Computed values

Crystal, Space group, Theory, avg. Bader vol. (Sr) [Å³], avg. Bader vol. (Ag) [Å³], avg. Bader vol. (Al) [Å³]
SrAg₂Al₂, P4/nmm, r2SCAN meta-GGA, 19.5, 29.7, 15.5